triclinic C12H16N6O10 (P-1) was studied in r2SCAN+rVV10, where its DOS effective mass m_d* of the conduction band equals 5.5 mₑ, its 300 K effective density of conduction-band states N_C equals 3.3e+20 cm⁻³, its splitting between the lowest and second-lowest conduction bands equals 0.06 eV, its hole effective mass m_p* equals 7.5 mₑ, its hole DOS effective mass equals 9.9 mₑ and its effective density of states for holes at T = 300 K equals 7.8e+20 cm⁻³. Within r²SCAN, monoclinic AuRhBa2 (P21/m) is found to have an elastic stiffness C46 of -0.1 GPa. Within r²SCAN, SrPd6Al4 (P-6m2) is found to have a bandwidth of hyperbolic dispersion of 0.00 eV and an average imaginary part of the interband relative permittivity (800–2500 nm) of 41. Within r²SCAN, cubic Ir7Rh (Fm-3m) is found to have a L* of 89, a CIELAB a* (+ red, − green) of 1, a yellowness (b*) of -1 and a C* value in CIELAB color space of 1. Within r²SCAN, tetragonal In19Mg (P4/mmm) is found to have a bandwidth of hyperbolic dispersion of 0.00 eV and an average imaginary part of the interband relative permittivity (800–2500 nm) of 58. orthorhombic CdCaBaSb2 (Cmc21) was studied in r2SCAN+rVV10, where its heat of formation equals -1.07 eV/atom. orthorhombic PbRa3Se4 (Cmmm) was studied in r2SCAN+rVV10, where its DOS effective mass m_d* of the conduction band equals 0.74 mₑ, its 300 K effective density of conduction-band states N_C equals 1.6e+19 cm⁻³, its splitting between the lowest and second-lowest conduction bands equals 0.69 eV, its hole effective mass m_p* equals 1.3 mₑ, its hole DOS effective mass equals 3.8 mₑ and its effective density of states for holes at T = 300 K equals 1.8e+20 cm⁻³. Ti3NbRh4 (Pmma) was studied in r²SCAN, where its reflectance (λ = 450 nm) equals 51 %, its reflectance (λ = 550 nm) equals 53 %, its reflectance (λ = 633 nm) equals 58 % and its reflectance (λ = 650 nm) equals 58 %. Within r2SCAN+U+rVV10, MgFe2Cl8 (C2/m) is found to have an energy above the convex hull of 62 meV atom⁻¹ and a mass density of 2.47 g/cm3. tetragonal AgIr3Sr2Ge4 (P-4m2) was studied in r²SCAN, where its Sr-4d N(E_F) per eV per Sr atom equals 0.50, its Ir-5d N(E_F) per eV per Ir atom equals 0.69, its Ag-4d N(E_F) per eV per Ag atom equals 0.098, its Ge-4s N(E_F) per eV per Ge atom equals 0.045 and its Ge-4p N(E_F) per eV per Ge atom equals 0.48. hexagonal AlMgCe3S7 (P63) was studied in r²SCAN, where its shear modulus equals 31.9 GPa, its modulus of elasticity in tension equals 80.8 GPa, its Poisson coefficient equals 0.27, its mass density equals 4.25 g/cm3, its bulk modulus equals 56.5 GPa and its elastic anisotropy (universal index) equals 0.61. Within r²SCAN, rhombohedral GaCu4P10 (R3m) is found to have a heat of formation of -0.15 eV/atom. tetragonal Zn2MnRa2As2O2 (I4/mmm) was studied in r²SCAN, where its N(E_F) equals 0.049 per eV per atom. Within r2SCAN+U, monoclinic MnKGeF5 (C2/c) is found to have an energy above the convex hull of 182 meV atom⁻¹ and a mass density of 3.22 g/cm3. Within r²SCAN, tetragonal SnZn3Au4La2 (P-4m2) is found to have a Drude plasma energy ħΩ_p of 3.85 eV, an RMS Fermi velocity of 4.80 ×10⁵ m/s, a resistivity–mean free path product (ρλ) of 16.8 ×10⁻¹⁶ Ω m², a minimum plasma frequency of 2.15 eV, a max. plasma freq. of 4.47 eV and a ρλ product along the best axis of 12.5 ×10⁻¹⁶ Ω m². monoclinic InKRb2Br6 (P21/c) was studied in r2SCAN+rVV10, where its mean Bader effective charge Q_B of Rb equals 0.86 e, its mean Bader effective charge Q_B of K equals 0.83 e, its mean Bader effective charge Q_B of In equals 1.56 e and its mean Bader effective charge Q_B of Br equals -0.68 e.